Computed values

We ran HSE06 on TiNH (space group F-43m, No. 216) and found that its calculated minimum direct energy gap is 1.417 eV.

We ran optB88-vdW on ordered In0.25Al0.75Sb0.25As0.75 (space group P3m1, No. 156) (+3% isotropic strain within the (10-10) plane) and found that its strain-induced change in total energy is 16.69 meV atom⁻¹ and its ⟨σ_∥⟩ (tension positive) is 3.142 GPa.

When K3Sc3TeSe5 (space group Cm, No. 8) is calculated with PET-OMat-S (machine-learned potential), the K_0 is 38 GPa.

We ran PET-MAD-S 1.6 (machine-learned potential) on Ca4Cu3AuGa2 (space group Cm, No. 8) (+1% isotropic strain within the (001) plane) (remark: without LO-TO splitting) and found that its maximum zone-center phonon frequency (no LO-TO splitting) is 211 cm⁻¹.

When beta-PbO2 (+1.5% [100] uniaxial strain) is calculated with HSE06, the calculated bandgap energy is 0.41 eV. As measured, unstrained PbO2 (β, P42/mnm) has an optical gap of 1.7 eV.

When rock salt CaSe (+1.5% uniaxial deformation along [111], cell otherwise fixed) is calculated with LDA, the calculated bandgap energy is 1.72 eV. In the lab, unstrained CaSe (NaCl structure, Fm-3m) shows a band gap of 3.85 eV (2 K, indirect, X-Gamma).

When TiRhAg2 (space group I4/mmm, No. 139) is calculated with HSE06 (remark: without LO-TO splitting), the maximum zone-center phonon frequency (no LO-TO splitting) is 234 cm⁻¹.

When ordered CdSe0.6Te0.4 (space group R3m, No. 160) is calculated with HSE06, the volume per atom is 31.4 Å3/atom.

When HgSiF6 (space group R-3) is calculated with PBEsol+D3, the lowest zone-center optical phonon frequency (negative if imaginary) is 108.2 cm⁻¹.

We ran HSE06 on LaAu2AgGa2 (space group P-3m1) and found that its D(E) averaged from about 0.2 eV below to about 0.2 eV above E_F is 0.457 states/eV per atom.

When Fr2CsScF6 (space group I4/m, No. 87) is calculated with r2SCAN, the maximum phonon frequency at Γ (simulation cell) is 494.2 cm⁻¹.

We ran SevenNet-l3i5 (machine-learned potential) on In5As3SO2 (space group Pmm2, No. 25) and found that its G_H is 14.63 GPa, its E_Hill is 38.54 GPa, its maximum phonon frequency at Γ (simulation cell) is 420.7 cm⁻¹, its ν_H is 0.317, its longitudinal wave speed c_L in a polycrystal is 3.385 km/s and its v_t (polycrystal) is 1.752 km/s.

We ran HSE06 on BeMgSi2As4 (space group I-42m, No. 121) and found that its calculated bandgap energy is 1.10 eV.

When L11 PdPt is calculated with PET-MAD-S 1.6 (machine-learned potential), the volume per atom is 15.1 Å3/atom.

We ran HSE06+D3(BJ) on Ga6Se5S (space group P3m1, No. 156) and found that its calculated bandgap energy is 1.76 eV.

We ran r2SCAN on Cd2GaPN4 (space group Pmn21) (on the lattice of Cd2InPN4) and found that its lowest zone-center optical phonon frequency (negative if imaginary) is 79.03 cm⁻¹.